Calculated properties

Formula  Theory  Remark  Result
interface between Al3W and a-ZrO2  r2SCAN meta-GGA  a learned potential made the glass; this method failed a lab check: effective work function on HfO₂  effective work function 3.67 eV
interface between MgSb and a-SiO2  r2SCAN meta-GGA  a learned potential made the glass  effective work function 3.61 eV; work function of the parted electrode 3.75 eV; unrelaxed work of separation 0.871 J/m²
interface between LuPt and a-HfO2  r2SCAN meta-GGA  a learned potential made the glass; this method failed a lab check: effective work function on HfO₂  effective work function 3.54 eV
interface between Al3Be and a-HfO2  r2SCAN meta-GGA  a learned potential made the glass; this method failed a lab check: effective work function on HfO₂  effective work function 3.39 eV
interface between Pb3In and a-SiO2  r2SCAN meta-GGA  a learned potential made the glass  effective work function 3.94 eV; work function of the parted electrode 3.91 eV; unrelaxed work of separation 0.061 J/m²
interface between Pt3Ba and a-SiO2  r2SCAN meta-GGA  a learned potential made the glass  effective work function 3.10 eV; work function of the parted electrode 2.09 eV; unrelaxed work of separation 0.968 J/m²
interface between Ag and a-Al2O3  r2SCAN meta-GGA  a learned potential made the glass; this method failed a lab check: effective work function on HfO₂  effective work function 4.10 eV
Hf3Tl on amorphous ZrO2  r2SCAN meta-GGA  a learned potential made the glass; this method failed a lab check: effective work function on HfO₂  effective work function 3.74 eV
Ni3Mo on amorphous ZrO2  r2SCAN meta-GGA  a learned potential made the glass; this method failed a lab check: effective work function on HfO₂  effective work function 4.38 eV
CrY on amorphous ZrO2  r2SCAN meta-GGA  a learned potential made the glass; this method failed a lab check: effective work function on HfO₂  effective work function 3.57 eV
interface between Ti3Hf and a-ZrO2  r2SCAN meta-GGA  a learned potential made the glass; this method failed a lab check: effective work function on HfO₂  effective work function 3.73 eV
interface between AlSi3 and a-Al2O3  r2SCAN meta-GGA  a learned potential made the glass; this method failed a lab check: effective work function on HfO₂  effective work function 3.81 eV
interface between PtSr and a-Al2O3  r2SCAN meta-GGA  a learned potential made the glass; this method failed a lab check: effective work function on HfO₂  effective work function 3.35 eV
interface between Mo3Al and a-ZrO2  r2SCAN meta-GGA  a learned potential made the glass; this method failed a lab check: effective work function on HfO₂  effective work function 3.94 eV
interface between Al3Mo and a-Al2O3  r2SCAN meta-GGA  a learned potential made the glass; this method failed a lab check: effective work function on HfO₂  effective work function 3.94 eV
interface between V3Sn and a-ZrO2  r2SCAN meta-GGA  a learned potential made the glass; this method failed a lab check: effective work function on HfO₂  effective work function 4.11 eV